## Ti2GaN, film with its surfaces parallel to the (11-20) planes, ~9 Å thick, indexed on the ordered crystal's axes, outermost Ti replaced by Hf
DFT-PBEsol results
magnetic moment per atom: 0.04 Bohr magnetons per atom

## MgGdAg (P-62m)
DFT-HSE06 results
remark: not the ground state
magnetic moment per atom: 2.72 Bohr magnetons per atom

## Mg4Co (C2/c), (001) surface, 7.8 Å film
rMS-RPBEl results
magnetic moment per atom: 0.22 Bohr magnetons per atom

## MnZnGa4O8 (F-43m)
r2SCAN0 results
magnetic moment per atom: 0.36 Bohr magnetons per atom

## WCrO4(010) slab (Cmmm), slab thickness = 6.7 Å
PBEsol+SOC results
remark: not the ground state
magnetic moment per atom: 0.64 Bohr magnetons per atom

## UPtSn (P-62m)
PBEsol+D3(BJ)-ATM results
magnetic moment per atom: 0.86 Bohr magnetons per atom

## Fe3CoNi (P4mm), (110) surface, 5.2 Å film
HISS results
magnetic moment per atom: 2.42 Bohr magnetons per atom

## U2Ni2Sn(100) slab (P4/mbm), slab thickness = 13.3 Å
DFT (LDA) results
magnetic moment per atom: 0.31 Bohr magnetons per atom

## CoCrO4 (Cmcm)
r2SCAN+rVV10 results
magnetic moment per atom: 0.50 Bohr magnetons per atom

## MnFe2PtNi4 (Amm2)
WC results
magnetic moment per atom: 1.53 Bohr magnetons per atom

## orthorhombic EuCoO3(100) slab, slab thickness = 10.6 Å
DFT-r2SCAN results
magnetic moment per atom: 1.80 Bohr magnetons per atom

## Pt7Ni4 (P-1)
DFT-PBEsol results
magnetic moment per atom: 0.43 Bohr magnetons per atom

## Co6AgIrAl8 (Pm-3m)
DFT-PBEsol results
remark: doubtful
magnetic moment per atom: 0.09 Bohr magnetons per atom

## BaMnP2Se8 (P-3)
DFT-HSE06 results
magnetic moment per atom: 0.25 Bohr magnetons per atom

## PtPd8Sn2, film with its surfaces parallel to the (001) planes, ~12 Å thick, indexed on the ordered crystal's axes, outermost Pd replaced by Ni
AM05 results
magnetic moment per atom: 0.12 Bohr magnetons per atom

## Co6Fe3Al2In (Immm)
DFT-HSE06 results
magnetic moment per atom: 1.47 Bohr magnetons per atom